Simulation summary

SiO$_{2}$(110) (rutile structure)–Ag(001) interface
functional: r²SCAN+rVV10
equilibrium interface separation d$_{eq}$: 2.15 Å

SiO$_{2}$(001) (α-cristobalite structure)–Al$_{3}$Sc(111) interface
functional: r²SCAN+rVV10
equilibrium interface separation d$_{eq}$: 1.30 Å

Pt(111) on HfGeO4(112) (scheelite structure)
functional: r²SCAN+rVV10
equilibrium interface separation d$_{eq}$: 1.89 Å

LaScO$_{3}$(100) (orthorhombic perovskite structure)–W(110) interface
functional: r²SCAN+rVV10
equilibrium interface separation d$_{eq}$: 1.61 Å

BaWO$_{4}$(001) (scheelite structure)–W(110) interface
functional: r²SCAN+rVV10
equilibrium interface separation d$_{eq}$: 1.43 Å

Sn(100) on LaInO3(010) (orthorhombic perovskite structure)
functional: r²SCAN+rVV10
equilibrium interface separation d$_{eq}$: 1.94 Å

Co(0001) on La-ended La2SiO5(010) (X1 oxyorthosilicate structure)
functional: r²SCAN+rVV10
equilibrium interface separation d$_{eq}$: 1.61 Å

Sn-ended SrSnO$_{3}$(010) (orthorhombic perovskite structure)–CuZn(110) interface
functional: r²SCAN+rVV10
equilibrium interface separation d$_{eq}$: 1.73 Å

LiGaO$_{2}$(100) (β-NaFeO2 structure)–Sn(100) interface
functional: r²SCAN+rVV10
equilibrium interface separation d$_{eq}$: 2.36 Å

Pd(111) on Ti-ended Ti2AlN(0001) (211 MAX structure)
functional: r²SCAN+rVV10
equilibrium interface separation d$_{eq}$: 2.16 Å

GaN(10−10) (wurtzite structure)–Pb(111) interface
functional: r²SCAN+rVV10
equilibrium interface separation d$_{eq}$: 2.40 Å

GaPO$_{4}$(01−12) (berlinite structure)–Ag(111) interface
functional: r²SCAN+rVV10
equilibrium interface separation d$_{eq}$: 1.99 Å